Calculations on cubic osmium monosilicide [Pm-3m, cubic] ((111) top surface, current along [10-1], single crystal with fully diffuse surfaces) with r²SCAN + a Boltzmann size-effect model (remark: not checked against measurements; its bulk resistivity comes from a calculation that missed its lab check) yield a line resistivity at 295 K (5 nm CD, aspect ratio 1) of 39.4 μΩ·cm, a line resistivity at 295 K (10 nm CD, aspect ratio 1) of 22.4 μΩ·cm and a line resistivity at 295 K (20 nm CD, aspect ratio 1) of 13.7 μΩ·cm.
Calculations on V3B2 [P4/mbm] ((101) top surface, current along [010], single crystal with fully diffuse surfaces) with r²SCAN + a Boltzmann size-effect model (remark: not checked against measurements; its bulk resistivity comes from a calculation that missed its lab check) yield a line resistivity at 295 K (5 nm CD, aspect ratio 1) of 57.3 μΩ·cm, a line resistivity at 295 K (10 nm CD, aspect ratio 1) of 34.2 μΩ·cm and a line resistivity at 295 K (20 nm CD, aspect ratio 1) of 22.5 μΩ·cm.
Calculations on cubic Al1 Li2 Pd1 [F-43m, cubic] ((110) top surface, current along [1-10], single crystal with fully diffuse surfaces) with r²SCAN + a Boltzmann size-effect model (remark: not checked against measurements; its bulk resistivity comes from a calculation that missed its lab check) yield a line resistivity at 295 K (5 nm CD, aspect ratio 1) of 23.8 μΩ·cm, a line resistivity at 295 K (10 nm CD, aspect ratio 1) of 15.4 μΩ·cm and a line resistivity at 295 K (20 nm CD, aspect ratio 1) of 11.2 μΩ·cm.
Calculations on D022 HfGa3 [I4/mmm, tetragonal] (averaged over orientations, single crystal with fully diffuse surfaces) with PBEsol + a Boltzmann size-effect model (remark: not checked against measurements; its bulk resistivity comes from a calculation that missed its lab check) yield a line resistivity at 295 K (5 nm CD, aspect ratio 1) of 40.0 μΩ·cm, a line resistivity at 295 K (10 nm CD, aspect ratio 1) of 25.5 μΩ·cm, a line resistivity at 295 K (20 nm CD, aspect ratio 1) of 18.1 μΩ·cm and a line resistivity at 295 K (50 nm CD, aspect ratio 1) of 13.8 μΩ·cm.
Calculations on CsCl-type AgZn ((111) top surface, current in that plane and perpendicular to [10-1], single crystal with fully diffuse surfaces) with r²SCAN + a Boltzmann size-effect model (remark: not checked against measurements; its bulk resistivity comes from a calculation that missed its lab check) yield a line resistivity at 295 K (5 nm CD, aspect ratio 1) of 20.1 μΩ·cm, a line resistivity at 295 K (10 nm CD, aspect ratio 1) of 12.8 μΩ·cm and a line resistivity at 295 K (20 nm CD, aspect ratio 1) of 9.05 μΩ·cm.
Calculations on Rh2Si [Pnma] ((101) top surface, current along [010], single crystal with fully diffuse surfaces) with r²SCAN + a Boltzmann size-effect model (remark: not checked against measurements; its bulk resistivity comes from a calculation that missed its lab check) yield a line resistivity at 295 K (5 nm CD, aspect ratio 1) of 99.3 μΩ·cm, a line resistivity at 295 K (10 nm CD, aspect ratio 1) of 80.8 μΩ·cm and a line resistivity at 295 K (20 nm CD, aspect ratio 1) of 71.8 μΩ·cm.
Calculations on monoclinic Al8 Mo3 [C2/m, monoclinic] (averaged over orientations, single crystal with fully diffuse surfaces) with r²SCAN + a Boltzmann size-effect model (remark: not checked against measurements; its bulk resistivity comes from a calculation that missed its lab check; it has a gap in HSE06, so may be no metal) yield a line resistivity at 295 K (5 nm CD, aspect ratio 1) of 1380 μΩ·cm, a line resistivity at 295 K (10 nm CD, aspect ratio 1) of 853 μΩ·cm, a line resistivity at 295 K (20 nm CD, aspect ratio 1) of 566 μΩ·cm and a line resistivity at 295 K (50 nm CD, aspect ratio 1) of 374 μΩ·cm.
With RPBE + a Boltzmann size-effect model, we obtain for tetragonal dinickel boride [I4/mcm, tetragonal] (averaged over orientations, single crystal with fully diffuse surfaces) (remark: not checked against measurements; its bulk resistivity comes from a calculation that missed its lab check) a line resistivity at 295 K (5 nm CD, aspect ratio 1) of 27.1 μΩ·cm, a line resistivity at 295 K (10 nm CD, aspect ratio 1) of 18.2 μΩ·cm, a line resistivity at 295 K (20 nm CD, aspect ratio 1) of 13.8 μΩ·cm and a line resistivity at 295 K (50 nm CD, aspect ratio 1) of 11.2 μΩ·cm.